Calculated properties

Within transition-state theory on optB88-vdW//r2SCAN+rVV10, the reaction Ru(dmbd)(CO)3 → Ru(dmbd)(CO)2* + CO (Ru(dmbd)(CO)3 = tricarbonyl(2,3-dimethylbutadiene)ruthenium) on a-HfO2 with an OH site density of 6.7 sites/nm² (supercell area 1.19 nm², p_gas = 10 Pa) (remark: r2SCAN+rVV10 missed its lab check on sticking probabilities; one patch of a glass that a learned potential made; other bonds change too; the saddle may be that of another motion) is found to have a Arrhenius activation energy of the reaction from the adsorbed state (250 °C) of 1.70 eV, a log10 of the rate constant of the reaction from the adsorbed state in s⁻¹ (250 °C) of -3.2, a log10 of the reverse rate constant in s⁻¹ (250 °C) of 9.3 and a log10 of the reaction probability per collision (250 °C) of -11.1.